Compound  Case  Method  Remark  Result
amorphous TiO2 with 4.1 OH per nm², carrying the product of O-H* + Ru(cymene)(chd) → O-Ru(cymene)(chd·H)*  H2 adsorbed, 1.46 nm² cell  r²SCAN+rVV10  one patch of a glass that a learned potential made  change in the surface-normal dipole moment per cell on adsorption, positive if its positive end is on the vacuum side 0.00 e Å; zero-point energy correction to the adsorption energy 0.06 eV; ΔS_ads^harm at 250 °C, 1 bar -77 J/(mol K)
HfO2(-111) (monoclinic, hydroxylated, terminal OH 2.3/nm², bridging OH 2.3/nm²)  reaction O-H* + HfCl4 → O-HfCl3* + HCl at a full inhibitor layer of (dimethylamino)trimethylsilane (bound by SiMe3(NMe2) + H* → SiC3H9* + C2H7N; 3.1 per nm²), lateral cell area: 1.31 nm²  optB88-vdW//r²SCAN+rVV10  not checked against measurements; a higher saddle may lie on the way; an unconfirmed saddle  transition-state energy relative to the separated reactants 2.59 eV; activation energy from the adsorbed state 3.03 eV; shift of the transition-state energy by the inhibitor, inhibited less uninhibited surface, each at its best site 4.76 eV
native-oxide model for ruthenium consisting of a disordered RuO2 layer on Ru(0001) with 3.8 OH per square nanometre  reaction [C5H5N]* + Ru(tmm)(CO)3 → [C5H5N]Ru(tmm)(CO)2* + CO (Ru(tmm)(CO)3 = tricarbonyl(trimethylenemethane)ruthenium) at a full inhibitor layer of pyridine (bound by pyridine → pyridine*; 1.9 per nm²), 10 Pa gas pressure, 1.57 nm² cell  transition-state theory on rev-vdW-DF2//r²SCAN+rVV10  not checked against measurements; an upper limit; from a constrained structure, not a true saddle; its electronic state is in doubt; one patch of a glass that a learned potential made; other bonds change too; the final products' energy is unknown; the reference layer relaxed to a lower form; the true top may be higher; with estimated vibrations  log10(r_net / s⁻¹) per site at 150 °C, competing reactions neglected -24.3; log10(r_net / s⁻¹) per site at 250 °C, competing reactions neglected -19.9; log10(r_net / s⁻¹) per site at 350 °C, competing reactions neglected -16.9
bare Mo(110) surface  reaction Ta(NtBu)(NMe2)3 → Ta(NtBu)(NMe2)2* + NMe2* (Ta(NtBu)(NMe2)3 = (tert-butylimido)tris(dimethylamido)tantalum) at a full inhibitor layer of (dimethylamino)trimethylsilane (bound by SiMe3(NMe2) → SiC5H14N* + ½ H2; 2.0 per nm²), lateral cell area: 1.54 nm²  r²SCAN+rVV10  not checked against measurements; from a constrained structure, not a true saddle; the inhibitors move aside, over an unknown barrier  transition-state energy relative to the separated reactants 1.29 eV; activation energy from the adsorbed state 1.96 eV; shift of the transition-state energy by the inhibitor, inhibited less uninhibited surface, each at its best site 5.17 eV
amorphous Si3N4 with 4.3 NH2 and 4.3 NH per nm², carrying the product of N-H* + Ru(cymene)(chd) → N-Ru(cymene)(chd·H)*  reaction Ru(cymene)(chd·H)* + H2 → Ru(chd·H)(H2)* + cymene (with the co-reactant's H-H bond parted), lateral cell area: 1.16 nm²  ωB97M-V//r²SCAN+rVV10  not checked against measurements; a lower path may exist; crowded by its periodic images; its edge-sharing tetrahedra may be unusually reactive; one patch of a glass that a learned potential made; the reference surface relaxed to a lower form; the saddle covers only part of the step; the slab has a lower form; the surface rearranged as it relaxed  activation energy from the adsorbed state 0.86 eV; transition-state energy relative to the separated reactants 0.72 eV
fully H-covered 4H-SiC(0001) with one adatom on each top Si site  reaction Si-H* + Ru(PhEt)(Et-chd) → Si-Ru(PhEt)(Et-chd·H)* (Ru(PhEt)(Et-chd) = (1-ethyl-1,4-cyclohexadiene)(ethylbenzene)ruthenium), lateral cell area: 0.98 nm²  HSE06-D3(BJ)//r²SCAN+rVV10  r2SCAN+rVV10 missed its lab check on barriers; a lower path may exist; crowded by its periodic images; its electronic state is in doubt; on the hexagonally stacked one of this polytype's two terraces; the path was followed in a higher electronic state; the saddle may be that of another motion  activation energy from the adsorbed state 3.17 eV
amorphous Al2O3 film surface with an areal OH density of 7.2/nm²  reaction O-H* + GaCl3 → O-GaCl2* + HCl, 10 Pa gas pressure, 1.11 nm² cell  transition-state theory on r²SCAN+rVV10  this method missed its lab check on sticking probabilities; includes a surface proton's move; one patch of a glass that a learned potential made; other bonds change too; the saddle covers only part of the step; the slab has a lower form  log10(r_net / s⁻¹) per site at 150 °C, competing reactions neglected -2.5; log10(r_net / s⁻¹) per site at 250 °C, competing reactions neglected 0.3; log10(r_net / s⁻¹) per site at 350 °C, competing reactions neglected 2.2; log10(r_net / s⁻¹) per site at 450 °C, competing reactions neglected 3.5
clean (100)-oriented TiN surface  reaction RuCpEt(CO)2 → Ru(C5H5)(CO)2* + Et* (RuCpEt(CO)2 = dicarbonyl(cyclopentadienyl)(ethyl)ruthenium) at a full inhibitor layer of acetic acid (bound by AcOH → C2H3O2* + ½ H2; 5.6 per nm²), lateral cell area: 1.78 nm²  r²SCAN+rVV10  not checked against measurements; an unconfirmed saddle  transition-state energy relative to the separated reactants 2.07 eV; activation energy from the adsorbed state 2.55 eV; shift of the transition-state energy by the inhibitor, inhibited less uninhibited surface, each at its best site 2.40 eV
bare NiSi(010), in the setting Pnma, whose b is the shortest axis  reaction [C4H9S]* + MoCl5 → Cl* + [C4H9S]MoCl4 at a full inhibitor layer of butanethiol (bound by BuSH → C4H9S* + H*; 4.4 per nm²), 1.13 nm² cell, gas at 10 Pa  transition-state theory on r²SCAN+rVV10  not checked against measurements; each molecule is taken to wait as the bound ion; from a constrained structure, not a true saddle; the products lie above the transition state; the slab has a lower form; with estimated vibrations  log10 of the reaction probability at 400 °C -2.9
(110) face of silicon in which every outermost atom carries one hydrogen atom  reaction RuCp2 → Ru(C5H5)* + C5H5* (opening one of the surface's Si-Si bonds; RuCp2 = bis(cyclopentadienyl)ruthenium), 10 Pa gas pressure, 1.25 nm² cell  transition-state theory on ωB97M-V//r²SCAN+rVV10  r2SCAN+rVV10 missed its lab check on sticking probabilities; from a constrained structure, not a true saddle; with estimated vibrations  log10 of the rate constant from the adsorbed state in s⁻¹ at 250 °C -22.2
bare Ru(0001)  reaction MoO2(acac)2 → C10H13MoO6* + H* (by C-H scission; MoO2(acac)2 = bis(acetylacetonato)dioxomolybdenum), 1.57 nm² cell, gas at 10 Pa  transition-state theory on optB88-vdW//r²SCAN+rVV10  r2SCAN+rVV10 missed its lab check on sticking probabilities; a bond of the adsorbed molecule is much longer than in the gas; a structure isn't fully relaxed  log10(r_net / s⁻¹) per site at 150 °C, competing reactions neglected 4.2; log10(r_net / s⁻¹) per site at 250 °C, competing reactions neglected 4.1; log10(r_net / s⁻¹) per site at 350 °C, competing reactions neglected 4.1; log10(r_net / s⁻¹) per site at 450 °C, competing reactions neglected 4.0
clean (110)-oriented NiAl surface  reaction Hf(NMe2)4 → Hf(NMe2)3* + NMe2* (Hf(NMe2)4 = tetrakis(dimethylamido)hafnium) at a full inhibitor layer of butanethiol (bound by BuSH → C4H9S* + ½ H2; 6.5 per nm²), lateral cell area: 0.92 nm²  rev-vdW-DF2//r²SCAN+rVV10  not checked against measurements; a surface atom is drawn up, over an unknown barrier; an inhibitor lifts off the surface, over an unknown barrier; an unconfirmed saddle; includes a rearrangement of the surface  transition-state energy relative to the separated reactants 1.44 eV; shift of the transition-state energy by the inhibitor, inhibited less uninhibited surface, each at its best site 2.85 eV
a-Si2N2O with mixed termination (1.7 NH2 + 3.4 OH + 3.4 NH per nm²)  reaction O-[C3H9Si]* + Hf(NMe2)4 → O-Hf(NMe2)3* + [C3H9Si]NMe2 (Hf(NMe2)4 = tetrakis(dimethylamido)hafnium) at a full inhibitor layer of (dimethylamino)trimethylsilane (bound by SiMe3(NMe2) + H* → SiC3H9* + C2H7N; 2.5 per nm²), lateral cell area: 1.18 nm²  r²SCAN+rVV10  an unconfirmed saddle; one patch of a glass that a learned potential made; the slab has a lower form  Bader charge on the reacting O atom in the transition state -1.68 e; Bader charge on the reacting Si atom in the transition state 2.96 e; Bader charge on the reacting Hf atom in the transition state 2.40 e; Bader charge on the reacting N atom in the transition state -1.23 e
bare W(110) surface  reaction Mo(NtBu)2(NMe2)2 → Mo(NtBu)(NMe2)2* + NtBu* (Mo(NtBu)2(NMe2)2 = bis(tert-butylimido)bis(dimethylamido)molybdenum) at a full inhibitor layer of butanethiol (bound by BuSH → C4H9S* + ½ H2; 6.1 per nm²), less one molecule per cell,, 10 Pa gas pressure, 1.48 nm² cell  transition-state theory on rev-vdW-DF2//r²SCAN+rVV10  not checked against measurements; a surface atom is drawn up, over an unknown barrier; from a constrained structure, not a true saddle; its electronic state is in doubt; the reference layer relaxed to a lower form; with estimated vibrations  log10 of the rate constant from the adsorbed state in s⁻¹ at 250 °C -66.3
bare Rh(111) surface  reaction MoCl5 → MoCl4* + Cl* at a full inhibitor layer of (dimethylamino)trimethylsilane (bound by SiMe3(NMe2) → SiC5H14N* + ½ H2; 2.0 per nm²), less one molecule per cell,, 10 Pa gas pressure, 0.99 nm² cell  transition-state theory on rev-vdW-DF2//r²SCAN+rVV10  not checked against measurements; its electronic state is in doubt; r2SCAN+rVV10's magnetism here may be an artefact; with estimated vibrations  log10(r_net / s⁻¹) per site at 250 °C, competing reactions neglected 4.1; log10(r_net / s⁻¹) per site at 400 °C, competing reactions neglected 4.1; log10(r_net / s⁻¹) per site at 550 °C, competing reactions neglected 4.0
bare cubic TaN(100), distorted  pentakis(dimethylamido)tantalum adsorbed, 1.54 nm² cell, gas at 10 Pa  transition-state theory on r²SCAN+rVV10  not checked against measurements; the adsorbed molecule has a nearly broken bond; the ideal slab's distortion is peculiar to this cell  log10 of the fractional coverage of physisorbed or chemisorbed intact molecules in equilibrium with the gas at 250 °C, not counting reactions 0.0
clean WC(0001) (W-terminated)  reaction [C6H6N]* + Ru(tmm)(CO)3 → [C6H6N]Ru(tmm)(CO)2* + CO (Ru(tmm)(CO)3 = tricarbonyl(trimethylenemethane)ruthenium) at a full inhibitor layer of aniline (bound by aniline → C6H6N* + ½ H2; 3.4 per nm²), less one molecule per cell,, lateral cell area: 0.88 nm²  r²SCAN+rVV10  not checked against measurements; from a constrained structure, not a true saddle; the layer has a lower form  transition-state energy relative to the separated reactants 0.73 eV; activation energy from the adsorbed state 2.48 eV
bare Cu(111)  RuO4 adsorbed on a full inhibitor layer of thiophene (bound by thiophene → C4H3S* + ½ H2; 4.7 per nm²), less one molecule per cell,, 1.48 nm² cell  r²SCAN+rVV10  -  shortest distance from the molecule's O to the surface's Cu 1.93 Å; height of the precursor's Ru relative to the undisturbed layer's topmost non-H atom -1.7 Å; net Bader charge on the adsorbed molecule -2.12 e
amorphous MoO3 with 4.1 OH per nm² (a model of molybdenum's native oxide)  MoCl5 adsorbed on a full inhibitor layer of pyridine (bound by pyridine → C5H4N* + H*; 2.0 per nm²), less one molecule per cell,, 1.46 nm² cell  rev-vdW-DF2//r²SCAN+rVV10  not checked against measurements; its electronic state is in doubt; one patch of a glass that a learned potential made  E_ads of the molecule (negative = bound) -1.69 eV
Cu2O(100) with 5.6 bridging OH per nm² (a model of copper's native oxide), carrying the product of O-H* + Ru(EtCp)(NC4H4) → O-Ru(EtCp)* + pyrrole  reaction Ru(EtCp)* + H2 → RuH* + EtCpH, 10 Pa gas pressure, 1.43 nm² cell  transition-state theory on HSE06-D3(BJ)//r²SCAN+rVV10  not checked against measurements; a spin crossing wasn't calculated; the precursor's own reaction is doubtful; with estimated vibrations  log10 of the rate constant from the adsorbed state in s⁻¹ at 250 °C -1.0
native oxide of Co metal (wurtzite CoO(0001) model, 5.7 bridging OH groups per nm²)  reaction Ru(tmm)(CO)3 → Ru(tmm)(CO)2* + CO (Ru(tmm)(CO)3 = tricarbonyl(trimethylenemethane)ruthenium) at a full inhibitor layer of ethanol (bound by EtOH + OH* → C2H5O* + H2O; 5.7 per nm²), 10 Pa gas pressure, 1.40 nm² cell  transition-state theory on HSE06-D3(BJ)//r²SCAN+rVV10  not checked against measurements; from a constrained structure, not a true saddle; the inhibitors move aside, over an unknown barrier; with estimated vibrations  log10 of the rate constant from the adsorbed state in s⁻¹ at 250 °C -39.5
amorphous SiO2 film surface with an areal OH density of 4.1/nm²  dicarbonyl(methylcyclopentadienyl)(nitrosyl)molybdenum adsorbed on a full inhibitor layer of (dimethylamino)trimethylsilane (bound by SiMe3(NMe2) + H* → SiC3H9* + C2H7N; 2.8 per nm²), less one molecule per cell,, 10 Pa gas pressure, 1.45 nm² cell  transition-state theory on HSE06-D3(BJ)//r²SCAN+rVV10  not checked against measurements; one patch of a glass that a learned potential made; the slab has a lower form; with estimated vibrations  log10 of the fractional coverage of physisorbed or chemisorbed intact molecules in equilibrium with the gas at 250 °C, not counting reactions -7.1
amorphous WO3 with 4.1 OH per nm² (a model of tungsten's native oxide), carrying the product of O-H* + Ru(dmbd)(CO)3 → O-Ru(CO)3(dmbd·H)*  reaction Ru(CO)3(dmbd·H)* + H2 → RuH(CO)3* + dmbd·H2, lateral cell area: 1.46 nm²  rev-vdW-DF2//r²SCAN+rVV10  not checked against measurements; a higher saddle may lie on the way; one patch of a glass that a learned potential made  activation energy from the adsorbed state 1.19 eV; transition-state energy relative to the separated reactants 1.07 eV
Si(100) (2×1) whose dimers each hold one OH and one H, with every OH on the same side of the row, paired against amorphous SiO2 with 4.1 OH per nm²  initial uptake of (cyclopentadienyl)tris(dimethylamido)hafnium with no inhibitor, precursor partial pressure 10 Pa  transition-state theory on r²SCAN+rVV10 (no better than guessing on published processes)  this method missed its lab check on sticking probabilities; first steps on ideal surfaces, not a film's selectivity; one patch of a glass that a learned potential made; the slab has a lower form; this approach missed its lab check on selectivity  log10 of the adsorption rate ratio hydroxylated Si/SiO2 at 150 °C 0.0; log10 of the adsorption rate ratio hydroxylated Si/SiO2 at 250 °C 0.0; log10 of the adsorption rate ratio hydroxylated Si/SiO2 at 350 °C -0.1